First-principles data

| Crystal | Symmetry | Case | Method | Remark | Result |
|---|---|---|---|---|---|
| zinc-blende BeS | F-43m | +2% biaxial strain in the (111) plane | r2SCAN | - | E_strained − E_unstrained 7.991 meV atom⁻¹; average in-plane stress (tensile positive) 4.388 GPa |
| ZrMo2O8 | C2/c | -0.75% uniaxial strain along [001] | r2SCAN | - | computed smallest valence-to-conduction band gap at the same k-point 3.417 eV |
| O12Ta2Y5 | No. 12 | - | HSE06 | doubtful: a missing or small moment may come from starting with too little spin, or none | N(E) within ~0.4 eV of EF 0.053 states/eV per atom |
| ordered In0.375Ga0.625As | No. 156 | at the lattice parameters of In3Ga5Sb8 | N12-SX | - | computed bandgap 0.00 eV |